Simulation summary

- wurtzite AlN with C replacing N at the 180° domain wall on (21-30), IDB* wall with kinks 2½ cells apart that move as it steps, under +4% biaxial strain transverse to the polar axis, one defect of charge -1 per 83 Å² of wall: r2SCAN on r2SCAN+rVV10 geometries (remark: not checked against measurements) clean-wall barrier for an equal wall area 0.678 eV
- 180° domain wall on (010) in ferroelectric orthorhombic Pca2_1 HfO2 with Mg substituted for Hf at the wall, defect at (0, 0, 0) of the nonpolar prototype cell, charge state -2, one per 53 Å² of a Pbca-type wall that reverses the tetragonal pattern, keeps polar-layer registry and moves with O crossing the cation plane: r2SCAN+rVV10 (remark: not checked against measurements) clean-wall barrier for an equal wall area 0.826 eV
- paired Si_Hf and V_O at the 180° DW on (010) in o-HfO2 (Pca2_1), Pbca-type wall reversing the tetragonal pattern but keeping polar-layer registry, q = 0 complex involving a 3-coordinate O site, at (0, 0, 0) and (0.25, -0.25, -0.25) in the paraelectric parent cell, one per 53 Å² of wall, switching path with O going through the cation plane: PBEsol on r2SCAN+rVV10 geometries (remark: not checked against measurements) clean-wall barrier for an equal wall area 0.806 eV
- wurtzite GaN with O replacing N at the 180° domain wall on (10-10), IDB*-type inversion domain wall (zigzag), defect in the +1 charge state, areal defect density 1/99 Å⁻², flat-wall migration: LDA on r2SCAN+rVV10 geometries (remark: not checked against measurements) clean-wall barrier for an equal wall area 3.459 eV